{"formula": "amorphous In-Ga-Zn-O (In:Ga:Zn = 1:3:2)", "case": "O atom (bonded to 2 Ga and 1 Zn; 3.11 Å from the defect) at an O vacancy with one H 3.9 Å away (charge -1; as H on metal; the missing O was bonded to 1 Ga and 3 Zn; the metals nearest to the vacant site are Ga at 1.6 Å, Zn at 1.6 Å, Ga at 2.0 Å, Ga at 3.2 Å and Ga at 3.3 Å)", "xc": "HSE06 on r2SCAN geometries", "remark": "such values missed their lab check; a learned potential made the glass; it may ionize in a larger cell; metals trap two of the electrons, and in HSE06 such forms are almost never as stable as charge +1", "¹⁷O quadrupolar coupling constant C_Q [MHz]": -3.65}
{"formula": "α-Al2O3", "sg": "R-3c, #167", "case": "nitrogen on the oxygen site adjacent to magnesium on the aluminum site, charge -1, spin 1/2, about C1 symmetry, nucleus: O with 4 Al at 1.85 to 1.98 Å, 2.63 Å from the atom with the most spin", "xc": "PBEsol on HSE06 geometries", "¹⁷O A_iso [MHz]": -7.67, "axial component of the ¹⁷O hyperfine tensor, (A∥ − A_iso)/2 [MHz]": -7.44, "e²qQ/h for ¹⁷O [MHz]": 2.05, "net spin within the atom's Voronoi cell [electrons]": 0.044}
{"formula": "rock-salt MgO", "case": "platinum on the magnesium site, charge -2, atom: Mg with 4 O at 1.98 to 2.17 Å and 1 Pt at 2.34 Å, 2.3 Å from the defect", "xc": "r2SCAN ΔSCF", "remark": "such values missed their lab check, which had only other elements; the frozen core may make Mg's shifts 10 to 20% too large", "Mg 2p core-level binding energy shift from the defect-free crystal [eV]": -1.29, "initial-state Mg 2p binding-energy shift with respect to the pristine crystal [eV]": -0.91, "final-state contribution to the Mg 2p core-level shift relative to the perfect crystal [eV]": -0.38}
{"formula": "an O vacancy near the interface of amorphous La2O3 on amorphous HfO2", "case": "2.2 Å into the amorphous HfO2 from interface 2, at a site bonded to 4 Hf", "xc": "DFT-HSE06", "remark": "one site in one model; this method missed its lab check", "effective U for charge state 0 [eV]": 0.86, "effective U for charge state -1 [eV]": 0.00}
{"formula": "MgZnO2", "sg": "Pmc21, #26", "case": "platinum interstitial, ordered phase of the alloy", "xc": "r2SCAN with HSE06 band edges", "remark": "a lower state may be missing; spin-orbit coupling matters here, and is left out; less sure for a partly filled d or f shell; the host's gap may be too narrow", "E(+2/+1) - E_VBM [eV]": 1.37, "E_CBM - E(+2/+1) [eV]": 2.50, "E(+1/0) - E_VBM [eV]": 1.97, "E_CBM - E(+1/0) [eV]": 1.90}
{"formula": "C", "sg": "Fd-3m", "case": "S on C's site, charge +1, spin 1/2, about C3v symmetry, nucleus: C with 4 C at 1.53 to 1.55 Å, 3.9 Å from the atom with the most spin, mean of 6 alike", "xc": "r2SCAN on HSE06 geometries", "net spin within the atom's Voronoi cell [electrons]": 0.005}
{"formula": "amorphous In-Ga-Zn-O (In:Ga:Zn = 5:1:6)", "case": "O atom (of a hydroxyl; neighbours Zn at 1.94 Å (which has 4 O), In at 2.13 Å (3 O); H at 0.979 Å; 0.98 Å from the defect) at interstitial H (charge -1; as a hydroxyl; nearest metals Zn at 2.6 Å, In at 2.7 Å, Ga at 2.8 Å, Zn at 2.8 Å and In at 2.8 Å)", "xc": "DFT-r2SCAN", "remark": "such values missed their lab check; a learned potential made the glass; it may ionize in a larger cell; metals trap two of the electrons, and in HSE06 such forms are almost never as stable as charge +1; the sign means little, as η is near 1", "¹⁷O quadrupolar coupling constant C_Q [MHz]": 6.86, "electric field gradient asymmetry parameter": 0.91}
{"formula": "initially clean Ru(0001) with 1.3 O atoms added per nm²", "case": "recoil ejection of RuO from the surface, kick along the outward normal to the group RuO as a whole with ligands that it shared with its neighbours, which has 9 Ru-Ru and 2 O-Ru bonds to the surface and whose Ru lies 1.09 Å below the highest atom, 0.76 nm² cell at 0 K", "xc": "RPBE on r2SCAN geometries", "remark": "the same calculation in r2SCAN missed its lab check on differences between elements' cohesive energies", "energy required to fully detach neutral RuO without re-optimisation of either fragment [eV]": 8.58}
{"formula": "fluorine interstitial defect in a-Ga-Zn-O, Ga/Zn = 2/1", "case": "Fermi level at the conduction band edge, relative to ½F2", "xc": "HSE06 (relaxed in HSE06)", "remark": "a learned potential made the glass; not checked against measurements", "σ(E_f) over sites, q = -1 [eV]": 0.32}
{"formula": "bare h-La2O3(0001)", "case": "C atom (bonded to O and Mo, and to La of the surface) of intact adsorbed Mo(CO)6, coverage 0.83 × 10¹⁴ cm⁻²", "xc": "HSE06 ΔSCF on r2SCAN+rVV10 geometries", "remark": "not checked against measurements; a bond of the surface opens; a little less sure, as it converged slowly", "core-level C 1s binding-energy shift relative to C bonded to O and Mo in gaseous hexacarbonylmolybdenum [eV]": -2.45}
{"formula": "adsorbate-free Cu (111) facet", "case": "surface Cu atom (bonded to 9 Cu, and to Bi of the adsorbate; level with the adsorbate-free surface's top heavy atom; one of 3 alike) beside reacted BiCl3 (split into Bi (on Cu) and 3 × Cl (on Cu)), coverage 1.14 × 10¹⁴ cm⁻²", "xc": "RPBE ΔSCF on r2SCAN+rVV10 geometries", "remark": "its lab check passed, but had no case like this; other products may be lower", "Cu 2p3/2 BE (vs. E_F, one-point calibration to experiment) [eV]": 932.86, "Cu 2p3/2 binding energy shift relative to the substrate peak [eV]": 0.05}
{"formula": "amorphous InGaZnO4 slab bearing 6.9 OH per square nanometer of surface", "case": "band of the twist of SiH2 bonded to two O (mixed with the bend of OH bonded to two Zn; one mode per cell) at the reacting site after the step O-H* + O-SiH2(NHtBu)* → (O)2SiH2* + tBuNH2 (earlier: SiH2(NHtBu)2 binds at O-H and loses NHtBu as tBuNH2), 1.2 nm² surface cell", "xc": "r2SCAN+rVV10", "remark": "one small patch, and a learned potential made the glass; the product may have lower forms", "share of the assigned vibration in the band [%]": 54}
{"formula": "NbCl5 + HBr → NbBrCl4 + HCl (gas-phase protonolysis)", "xc": "transition-state theory with Eckart tunneling on PBE0-D3(BJ)//ωB97X-D3(BJ)", "remark": "the same calculation in ωB97M-V missed its lab check on rates", "log10 k_HPL at 100 °C (k in cm³/molecule/s)": -14.9, "log10 k_HPL at 200 °C (k in cm³/molecule/s)": -14.5, "log10 k_HPL at 300 °C (k in cm³/molecule/s)": -14.2, "log10 k_HPL at 400 °C (k in cm³/molecule/s)": -13.9}
{"formula": "amorphous In-Zn oxide (In:Zn = 1:2)", "case": "O atom (bonded to 4 Zn at 1.94 to 2.25 Å), defect-free, quenched sample 4", "xc": "r2SCAN with semicore states", "remark": "such values missed their lab check; a learned potential made the glass", "¹⁷O quadrupolar coupling constant C_Q [MHz]": 2.36}
{"formula": "amorphous In-Zn oxide (In:Zn = 5:1)", "case": "In atom (bonded to 6 O at 2.15 to 2.35 Å), defect-free, quenched sample 3", "xc": "r2SCAN with semicore states", "remark": "such values missed their lab check, which had only other elements; a learned potential made the glass", "C_Q (e²qQ/h) of ¹¹⁵In [MHz]": 116}
{"formula": "amorphous Ga-Zn-O with Ga:Zn = 1:1", "case": "Ga atom (bonded to 5 O; 3.16 Å from the defect) at interstitial H (charge -1; as H on metal; nearest metals Zn at 1.6 Å, Zn at 1.7 Å, Ga at 3.2 Å, Ga at 3.2 Å and Ga at 3.5 Å)", "xc": "LAK on r2SCAN geometries", "remark": "such values missed their lab check; a learned potential made the glass; usually not the lowest form at this charge; includes a lasting rearrangement of the glass", "⁷¹Ga quadrupolar coupling constant C_Q [MHz]": 20.9}